DFT results

HSE06 run on zinc-blende AlP [F-43m], interstitial N (remark: a lower state may be missing; this method missed its lab check on levels) finished: luminescence band width at room temperature for capture of a hole by the defect with charge -1 = 0.48 eV
ωB97M-V//ωB97X-D3(BJ) run on gaseous Ga(SiH3), name: (silyl)gallium finished: E(cation//cation) − E(cation//neutral) = -0.32 eV, ΔE for anion relaxation from the neutral equilibrium structure = -0.08 eV
transition-state theory on HSE06-D3(BJ)//r²SCAN+rVV10 run on amorphous Si₃N₄ surface with 4.3 NH₂ nm⁻² and 4.3 NH nm⁻², reaction [C2F3O2]* + Ru(EtCp)2 → EtCp* + [C2F3O2]Ru(EtCp) (Ru(EtCp)2 = bis(ethylcyclopentadienyl)ruthenium) at a full inhibitor layer of CF3COOH (bound by CF3COOH + NH2* → C2O2F3* + NH3; 3.4 per nm²), 1.16 nm² surface unit cell, gas-phase pressure of 10 Pa (remark: not checked against measurements; a structure isn't fully relaxed; from a constrained structure, not a true saddle; its edge-sharing tetrahedra may be unusually reactive; one patch of a glass that a learned potential made; other bonds change too; the final products' energy is unknown; the slab has a lower form; with estimated vibrations) finished: log10(net TOF / s⁻¹) at 150 °C, without competing reactions = -71.5, log10(net TOF / s⁻¹) at 250 °C, without competing reactions = -58.1, log10(net TOF / s⁻¹) at 350 °C, without competing reactions = -49.0
PBE0-D3(BJ) run on gas-phase reaction Rh(acac)(chd) → Rh(chd) + acac, acac: acetylacetonato, chd: 1,3-cyclohexadiene finished: d(Rh-O) to the leaving ligand in the reactant = 2.037 angstrom, total bond order to the leaving ligand (Wiberg-Mayer analysis) = 0.69, q_Bader(leaving ligand) in the reactant = -0.64 e, electronic bond dissociation energy without fragment relaxation = 518 kJ mol⁻¹
scalar-relativistic r²SCAN run on an isolated pair of neutral Be and V atoms, lowest electronic state found, classical scattering by the repulsive part of the potential, V striking Be at rest, by laboratory energy (remark: not checked against measurements) finished: cross-section for nuclear stopping at an energy of 665 eV = 293 eV Å², cross-section for nuclear stopping at an energy of 1996 eV = 457 eV Å², cross-section for nuclear stopping at an energy of 6653 eV = 615 eV Å², cross-section for nuclear stopping at an energy of 19958 eV = 703 eV Å²
r²SCAN-D4/SMD//B3LYP-D4 run on aqueous cleavage of the Si-N bond of SiCl(OH)2-NHSiH3 (a cluster model of nitride with leftover Cl) by F⁻, associative pathway, 3 additional explicit waters, etchant concentration 1 mol/L (remark: this method missed its lab check; a lower path may exist; ωB97M-V's Si-N barriers are far below those from measured etch rates) finished: maximum Gibbs energy rise from the reactants or any minimum to a later transition state at 25 °C = 74.9 kJ mol⁻¹, log10 of the reaction rate per bond in 1/s from the Eyring equation at 25 °C with 1 M etchant = -0.3
r²SCAN run on a Si vacancy with added 3 H near the interface of HfO2/SiO2 on Si0.75Ge0.25(001) strained to Si, 3.1 Å into the Si0.75Ge0.25 from interface 1, the upper (001) face of Si0.75Ge0.25 against SiO2 (remark: one site in one model; one charge is only metastable; the same calculation in HSE06 missed its lab check) finished: defect transition level (+1/0) above EV of Si₀.₇₅Ge₀.₂₅ = -0.02 eV
transition-state theory on HSE06-D3(BJ)//r²SCAN+rVV10 run on a-TiO₂ slab with 4.1 surface OH per nm², reaction Ru(tmm)(CO)3 → Ru(tmm)(CO)2* + CO (Ru(tmm)(CO)3 = tricarbonyl(trimethylenemethane)ruthenium) at a full inhibitor layer of butanethiol (bound by BuSH + OH* → C4H9S* + H2O; 2.7 per nm²), less one molecule per cell,, 1.46 nm² surface unit cell, gas-phase pressure of 10 Pa (remark: not checked against measurements; from a constrained structure, not a true saddle; one patch of a glass that a learned potential made; with estimated vibrations) finished: log10(net TOF / s⁻¹) at 150 °C, without competing reactions = -16.4, log10(net TOF / s⁻¹) at 250 °C, without competing reactions = -13.4, log10(net TOF / s⁻¹) at 350 °C, without competing reactions = -11.4
rev-vdW-DF2 run on pyridine adsorbed on bare NiAl(110), 1.08 intact molecules per nm² finished: closest bonding distance of adsorbate N to surface Al = 2.09 angstrom
B2GP-PLYP-D3(BJ)//ωB97X-D3(BJ) run on gaseous CdF2, name: cadmium difluoride finished: vertical ionization potential = 13.07 eV
r²SCAN-D4//ωB97X-D3(BJ) run on reaction TiOBr₂(g) → TiOBr(g) + Br(g) (remark: not checked against measurements) finished: bond cleavage energy at 0 K = 4.11 eV
r²SCAN with HSE06 band edges run on β-gallium oxide, Au_Ga, Wyckoff letter i, multiplicity 4, bonded to 6 O, mean bond length 2.00 Å (remark: such peaks were too low in GaN) finished: PL peak position for radiative hole capture by the 0 charge state = 1.28 eV
r²SCAN ΔSCF on r²SCAN+rVV10 geometries run on pristine tungsten (110) substrate, C atom (in CO; bonded to O, and to 3 W of the surface) of the adsorbed product of the step Ru(dmbd)(CO)3 → Ru(dmbd)(CO)2* + CO* (dmbd = 2,3-dimethylbutadiene), θ = 0.88 nm⁻² (remark: not checked against measurements; the product may have lower forms) finished: C 1s XPS chemical shift vs. C bonded to O and Ru in the free Ru(dmbd)(CO)₃ molecule, corrected by adding the bare surface's work function = -3.34 eV, initial-state part of the C 1s shift (relative to C bonded to O and Ru in gaseous Ru(dmbd)(CO)3, after adding the adsorbate-free surface's work function) = -0.03 eV, final-state (screening) part of the C 1s shift (relative to C bonded to O and Ru in gaseous Ru(dmbd)(CO)3, after adding the adsorbate-free surface's work function) = -3.31 eV
r²SCAN-D4/SMD//B3LYP-D4 with 12 explicit outer waters run on reaction [Ga(H₂O)₆]³⁺ + CO₃²⁻ ⇌ [Ga(HCO₃)(OH)(H₂O)₄]⁺ + H₂O in aqueous solution, ligand, in any protonation state: carbonate (remark: the same calculation in ωB97M-V/SMD missed its lab check; the method's mean absolute error on like measurements is 1.9 log units) finished: log10 of the stability constant at 25 °C = 10.7
PBEsol on r²SCAN geometries run on cubic V (vanadium) [Im-3m], 1/2[1-11](110) slip, ε∥ = −2% (biaxial, in-plane, tension positive) (remark: not checked against measurements) finished: unstable stacking-fault energy, relaxed only along the normal = 726 mJ/m²
r²SCAN+rVV10 run on otherwise H-covered Al0.25Ga0.75N(0001), reaction NH2* + H* → NH3(g) (recombinative desorption) at two neighbouring top atoms (Ga-NH2 and Ga-H), H on three top atoms in four, 1.04 nm² cell (remark: this method missed its lab check on barriers; one random arrangement of the alloy; the surface rearranged as it relaxed) finished: forward activation energy = 1.60 eV, reverse activation barrier measured from the adsorbed final state = 0.49 eV, ΔE‡_overall, largest rise from any state to a subsequent one, desorption step included = 2.91 eV
ωB97M(2) with measured sublimation enthalpies and rev-vdW-DF2's formation energy of the solid run on reaction 2 RuCl4(g) + 7/3 Si3H8(g) → Ru2Si3(s) + 4 SiCl2(g) + 28/3 H2(g) (remark: the same calculation in ωB97M-V missed its lab check) finished: enthalpy change of the reaction at 298 K = -9.74 eV
r²SCAN+rVV10 run on C₂H₄ on Si(111) terminated by one H atom per surface Si atom, 0.87 intact molecules per nm² (remark: at best metastable, as a reacted form is lower in r2SCAN+rVV10) finished: substrate deformation energy E_def,sub = 0.00 eV, energy cost of distorting the adsorbate from its free geometry to its adsorbed geometry = 0.00 eV, interaction energy between the deformed adsorbate and the deformed surface = -0.13 eV, nonlocal dispersion contribution to the adsorption energy = -0.10 eV, zero-point vibrational energy difference upon adsorption = 0.02 eV, maximum harmonic frequency of the adsorbate = 3218 cm^-1
PBE0-D3(BJ)/SMD//B3LYP-D4 run on Si–Si scission in SiH₂(SiH₃)-SiH₃ (Si cluster model) by HO₂⁻ in water without O–O scission, associative pathway, 3 additional explicit waters, etchant concentration 1 mol/L (remark: this method missed its lab check; the change with temperature is unreliable; rough, as its top isn't a saddle) finished: log10 of the reaction rate per bond in 1/s from the Eyring equation at 80 °C with 1 M etchant = 0.6
r²SCAN-D4/SMD//B3LYP-D4 with no outer waters run on reaction [SnF₂(H₂O)₄]²⁺(aq) + F⁻(aq) ⇌ [SnF₃(H₂O)₃]⁺(aq) + H₂O (remark: the same calculation in ωB97M-V/SMD missed its lab check; the method's mean absolute error on like measurements is 8.8 log units) finished: log10 of the stability constant at 25 °C = 29.0
PBE0-D3(BJ)//ωB97X-D3(BJ) run on gaseous B(NMe3), name: (trimethylamine)boron (remark: not checked against measurements) finished: vertical ionization potential = 5.54 eV, IE_ad = 5.34 eV
r²SCAN-D4//ωB97X-D3(BJ) run on gas-phase reaction of Ru(CO)₄ with SiH₂Cl₂ giving the oxidative-addition product Ru(SiH₂Cl)Cl(CO)₄ (remark: the same calculation in ωB97M-V missed its lab check on activation energies) finished: activation enthalpy ΔH‡ at 298 K for the singlet pathway from isolated reactants = -1.5 kJ mol⁻¹
r²SCAN on r²SCAN+rVV10 geometries run on pristine ruthenium (0001) substrate, surface Ru atom (bonded to 9 Ru, and to C and Ru of the adsorbate; 0.1 Å above the adsorbate-free surface's top heavy atom; one of 2 alike) beside intact adsorbed (2,4-dimethylpentadienyl)(ethylcyclopentadienyl)ruthenium, θ = 0.99 nm⁻² (remark: partly dissociated, with a bond stretched by over 18%) finished: initial-state Bader charge of Ru (no core hole) = 0.06 e, Q_Bader of Ru (final state, incl. core-hole charge) = -0.25 e
r²SCAN run on amorphous ternary oxide containing indium and zinc in a mole ratio of 5 to 1, O atom (bonded to 4 In; 2.75 Å from the defect) at interstitial H (charge -1; as H on metal; nearest metals In at 1.8 Å, In at 2.6 Å, In at 2.7 Å, In at 3.0 Å and In at 3.1 Å) (remark: such values missed their lab check; a learned potential made the glass; usually not the lowest form at this charge) finished: oxygen-17 quadrupolar coupling C_Q = 3.70 MHz, electric-field-gradient (EFG) asymmetry η = 0.48
transition-state theory on rev-vdW-DF2//r²SCAN+rVV10 run on clean (110) surface of molybdenum, reaction MoCl5 → MoCl4* + Cl* at a full inhibitor layer of 1-hexyne (bound by BuCCH → C6H9* + ½ H2; 5.9 per nm²), less one molecule per cell,, 1.54 nm² surface unit cell, gas-phase pressure of 10 Pa (remark: not checked against measurements; from a constrained structure, not a true saddle; other bonds change too; the adsorbed precursor is ionized, so this holds only at about one per cell; the inhibitors move aside, over an unknown barrier; the product can fall back, so it assumes a further step that takes 1 s; the rate leaves out the wait in a deeper state, so may be far too fast; the top may be a constrained point on the way into the layer; with estimated vibrations) finished: log10(net TOF / s⁻¹) at 250 °C, without competing reactions = 0.0, log10(net TOF / s⁻¹) at 400 °C, without competing reactions = -0.9, log10(net TOF / s⁻¹) at 550 °C, without competing reactions = -3.2
r²SCAN+rVV10 run on SiMe3Cl adsorbed on bare monoclinic HfO2(-111), 0.76 intact molecules per nm² (remark: at best metastable, as a reacted form is lower in r2SCAN+rVV10) finished: substrate deformation energy E_def,sub = 0.15 eV, energy cost of distorting the adsorbate from its free geometry to its adsorbed geometry = 0.06 eV, interaction energy between the deformed adsorbate and the deformed surface = -1.08 eV, nonlocal dispersion contribution to the adsorption energy = -0.42 eV
r²SCAN run on rhombohedral aluminum fluoride, Cr_Al finished: distance between Cr and its nearest neighbor F in the -1 charge state = 1.97 angstrom, off-center displacement of Cr (charge state -1) = 0.00 angstrom
B2GP-PLYP-D3(BJ)//ωB97X-D3(BJ) run on gas-phase dissociative electron attachment e⁻ + ZnEt(NHMe) → ZnEt⁻ + NHMe (remark: not checked against measurements) finished: minimum energy thermochemically required for the reaction at 0 K = 2.45 eV
optB88-vdW on rev-vdW-DF2 geometries run on clean (0001) facet of α-phase Al₂O₃, ordered monolayer of the thiol C12H10S (R-SH → RS* + H*, R = biphenyl-4-yl, H* on a surface anion), surface density 2.56 molecules per nm², 1 in each cell (remark: not checked against measurements) finished: reaction energy per molecule relative to the uncoated surface and gas-phase molecules (negative = favorable) = -2.21 eV
PBEsol run on rutile TiO₂/ZrO₂ (100) superlattice, 1 and 1 cation planes in turn, stress-free, space group Cmc21, the ideal rutile cell's axes, single domain at 0 K and fixed strain (remark: the same calculation in r2SCAN+rVV10 missed its lab check; the cell is polar, so this may be a frozen ferroelectric's response; undoped rutile TiO2 comes out much too soft) finished: ⟨εs⟩ = 42.3, ε⊥(ω = 0) normal to the layers = 42.2, static dielectric constant along a = 42.2, static relative permittivity along the b axis = 42.2, zero-frequency relative permittivity for E ∥ c = 42.5
r²SCAN-D4//ωB97X-D3(BJ) run on the gas-phase dissociative ionization e⁻ + SnF4(NMe3) → SnF4⁺ + NMe3 + 2 e⁻ (remark: not checked against measurements) finished: minimum energy thermochemically required for the reaction at 0 K = 15.14 eV
transition-state theory on rev-vdW-DF2//r²SCAN+rVV10 (no better than guessing on published processes) run on bare Ru(0001) vs. methylated amorphous SiO₂ standing in for SiOCH, σ(Si-CH₃) = 2.8 nm⁻², σ(OH) = 1.4 nm⁻², initial uptake of (1-ethyl-1,4-cyclohexadiene)(ethylbenzene)ruthenium after the inhibitor butanal (100 Pa; a full layer wherever it stays), under 10 Pa of precursor (remark: this method missed its lab check on sticking probabilities; first steps on ideal surfaces, not a film's selectivity; one patch of a glass that a learned potential made; the limits are for a further step that takes 1 s or no time; the slab may have a lower form; this approach missed its lab check on selectivity; uptake on Ru(0001) is rough; uptake on SiOCH may be too low) finished: lower bound on log10 of the ratio of uptake rates, Ru(0001) to SiOCH, at 150 °C = -9.6, lower bound on log10 of the ratio of uptake rates, Ru(0001) to SiOCH, at 250 °C = -7.4, lower bound on log10 of the ratio of uptake rates, Ru(0001) to SiOCH, at 350 °C = -5.8, upper estimate of log10 of the uptake rate on Ru(0001) relative to SiOCH at 150 °C = -7.1, upper estimate of log10 of the uptake rate on Ru(0001) relative to SiOCH at 250 °C = -2.7, upper estimate of log10 of the uptake rate on Ru(0001) relative to SiOCH at 350 °C = -0.5